DFT (r2SCAN) gives monoclinic PuNa2S3 in C2/m an E_VBM − E_VBM(opposite spin) of 0.85 eV and a CBM offset between the two spin channels of 1.33 eV.